DFT results

tetragonal CsMnSb (P4/nmm), Sn substituting for Sb (Sn_Sb), site fraction 1/8 | DFT-PBEsol (remark: doubtful) | total spin moment ms of the cell 0.003 μ_B | maximum local spin moment 3.727 μ_B
trigonal ZrSnS2Te2 (P3m1), neutral Sn on the Te site (Sn_Te) (next to 3 Sn), supercell of 24 atoms | PBE+D3(BJ) | average outward displacement of the defect's nearest neighbors 0.056 Å | largest displacement of a host atom 0.533 Å
orthorhombic Ba2AlSb (Amm2), (010) face, t_film = 7.9 Å | PBE+D3(BJ) (remark: doubtful: it includes the strain energy of another functional's geometry) | surface energy 0.77 J m⁻²
magnesia (MgO), neutral O vacancy (V_O), 32-atom simulation cell, O-rich chemical potentials | r2SCAN+rVV10 | formation enthalpy 7.67 eV
hexagonal Ga2SeS (P6_3mc), sheet, 1-layer slab | PBE+D3(BJ) | cleaving energy 0.30 J m⁻²
monoclinic Sn3Ge5S3Se5 (Pm), sheet, 2L | rev-vdW-DF2 | computed direct band gap 0.765 eV
AlGa5Se6, sheet | vdW-DF-cx (remark: doubtful) | ionization energy 5.77 eV
cubic Ag4LiZn3 (Im-3m) | AM05 | volume per atom 14.9 Å³/atom
ScAsSeTe2, sheet | PW91 | computed E_gap 0.51 eV
monoclinic Ge2SeTe (P2_1/m) | rev-vdW-DF2 | enthalpy of formation -0.15 eV atom⁻¹
tetragonal MgLu2S4 (I4_1/amd), Au substituting for Mg (Au_Mg), site fraction 1/4 | DFT-PBE (remark: doubtful) | total spin moment ms of the cell 0.000 μ_B | maximum local spin moment 0.000 μ_B
orthorhombic NiGe (Pnma) | DFT-PBE (remark: doubtful: it includes the strain energy of another functional's geometry) | enthalpy of formation -0.30 eV atom⁻¹
perovskite KMgF3 (Pm-3m) | DFT-HSE06 | computed E_gap 9.53 eV
orthorhombic WMoSi4 (Cmmm), neutral W vacancy (V_W), supercell of 48 atoms | DFT-PBE | N(E) within ~0.4 eV of EF 0.095 states/eV per atom
monoclinic Sn4Ge2Se3Te3 (Pm), neutral Ge vacancy (V_Ge) (next to 1 Se and 5 Te), supercell size: 24 atoms, reference: pure elements | r2SCAN+SOC (remark: doubtful: it includes the strain energy of another functional's geometry) | formation enthalpy 0.11 eV
PtNiSi2 (Pmc21), (010) surface, 11.6 Å film | AM05 (remark: doubtful: it includes the strain energy of another functional's geometry) | surface energy 2.42 J m⁻²